Calculated properties

Compound & Space group & System & Functional & Remark & Result \\
\hline
Ir2VAl & Fm-3m, #225 & - & PET-OMat-S (machine-learned potential) & - & elastic constant C11 48.59 GPa; elastic constant C12 317.9 GPa; elastic constant C44 108.5 GPa \\
Ti6RuRh & I4/mmm, #139 & - & HSE06 & - & elastic constant C33 223.0 GPa; elastic constant C44 90.20 GPa; Poisson's ratio (Hill average) 0.278; longitudinal speed of sound in a polycrystal 6.449 km/s; transverse speed of sound in a polycrystal 3.578 km/s; elastic Debye temperature 474.3 K \\
AmI3 & P63/m & - & PBEsol+SOC & - & largest spin moment on one atom 5.899 μB; largest orbital moment on one atom, in size 1.287 μB \\
FeB-type TiB & - & +4.5% [100] uniaxial strain & r2SCAN & - & density of states within about 0.2 eV of the Fermi level 0.466 states/eV per atom; energy relative to the unstrained cell 25.25 meV/atom; uniaxial stress, positive in tension 16.67 GPa \\
W4ReMo3Sn4 & Amm2 & -0.75% biaxial strain in the (100) plane & PET-MAD-S 1.6 (machine-learned potential) & - & energy relative to the unstrained cell 1.711 meV/atom; mean in-plane stress, positive in tension -1.926 GPa \\
VCdBr4 & C2/m, #12 & 120-degree spiral spin configuration & HSE06+D3(BJ) & - & net magnetic moment 0.00 μB per atom \\
Nb4Co3Ni3Cu2 & Pm & - & r2SCAN & - & lattice constant a 4.779 Å; lattice constant b 7.674 Å; lattice constant c 4.803 Å; density 9.238 g/cm³; mean distance to the nearest neighbour 2.477 Å; β of the conventional cell 119.7 ° \\
BaRuO3 & P2_1/m, #11 & - & MACE-MPA-0 (machine-learned potential) & - & formation energy -1.79 eV per atom \\
4H-SnS2 & P6_3mc, #186 & +2% [11-20] uniaxial strain & MACE-MPA-0+D3(BJ) (machine-learned potential) & - & volume 22.4 Å³ per atom \\
Ni2MnGa & I4/mmm & - & PBEsol & doubtful: the average over energy may be far from the value at the Fermi level itself, and can even change the other way & density of states within about 0.2 eV of the Fermi level 0.457 states/eV per atom; spin polarisation near the Fermi level 5.08 % \\
Cs2CdSnTeSe3 & P2_1, #4 & - & HSE06 & - & volume 36.3 Å³ per atom \\
Ta6NiPt & Pm-3, #200 & - & PBEsol & - & volume 16.5 Å³ per atom \\
TeBr & P-1, #2 & at the lattice parameters of TeI & HSE06@PBE & - & theoretical band gap 1.46 eV \\
Mn3Se4 & Fd-3m, #227 & - & HSE06 & not the ground state & formation energy -0.79 eV per atom \\
Cs2ThI6 & Fm-3m, #225 & - & PBEsol & - & shear modulus (Hill average) 5.04 GPa; Young's modulus (Hill average) 12.99 GPa; elastic constant C11 15.15 GPa; elastic constant C12 7.68 GPa; elastic constant C44 6.17 GPa \\
Ti3Ni13 & P-6m2, #187 & - & MACE-MPA-0 (machine-learned potential) & - & bulk modulus 183 GPa \\